First-principles data

When a Mo interstitial defect (Moᵢ) in corundum (aluminum(III) oxide) (lowest-energy configuration for each charge state) is calculated with DD-r2SCAN (remark: the supercell may bias an open shell's anisotropy; not checked against measurements), the ∂E^f/∂ε_biax, (001) plane, tensile ε > 0, q = +1, EF = VBM is -346 meV/%, the lowest slope of formation energy vs. tensile strain among defect orientations, uniaxial stress along [100], charge +1, Fermi level at the valence band maximum is -135 meV/% and the max ∂E_form/∂ε for [100] uniaxial stress, tension positive, maximum taken over orientations, charge state q = +1, εF = VBM is -112 meV/%.